Q: What does DFT-r2SCAN give for Cu3SbS4 in #215 (ε_biax = -3% in the (110) plane, all other strains zero)?
A: The ⟨d_NN⟩ is 2.385 Å and the distance from sulfur to the furthest atom in its first coordination sphere is 2.464 Å.

Q: What does DFT-r2SCAN give for Ag2MgSiS4 in #31 (with the lattice vectors of Ag2CdSiS4)?
A: The ⟨d_NN⟩ is 2.282 Å and the average Mg-site bond length (4 nearest neighbors) is 2.491 Å.

Q: What does DFT-r2SCAN give for TiNb11 in #65 (uniaxially strained by -3% along [100], zero transverse strain)?
A: The ⟨d_NN⟩ is 2.798 Å and the distance from niobium to the furthest atom in its first coordination sphere is 2.887 Å.

Q: What does DFT-r2SCAN give for Au2InSeS2 in #9 (with the lattice vectors of Cu2InSeS2)?
A: The ⟨d_NN⟩ is 2.363 Å and the average Au-site bond length (4 nearest neighbors) is 2.552 Å.

Task: estimate the DFT-PBEsol result for MoAg2Co in Cmcm (on the lattice of MoIr2Co).
Answer: ⟨d_NN⟩ 2.504 Å and average Ag-site bond length (12 nearest neighbors) 2.670 Å

Q: What does DFT-HSE06 give for Na2AuBi3ZrS8 in #12 (with the lattice vectors of Na2AgBi3ZrS8)?
A: The ⟨d_NN⟩ is 2.702 Å and the average Au-site bond length (6 nearest neighbors) is 2.842 Å.

Q: What does DFT-PBEsol give for FeNi5 in Pmmm (+2.25% shear strain between [001] and [010])?
A: The ⟨d_NN⟩ is 2.437 Å, the shortest Fe nearest-neighbour distance is 2.442 Å and the distance from iron to the furthest atom in its first coordination sphere is 2.481 Å.

Task: estimate the DFT-PBEsol result for Fe3Ge2 in R-3m (spins 120° order).
Answer: ⟨d_NN⟩ 2.436 Å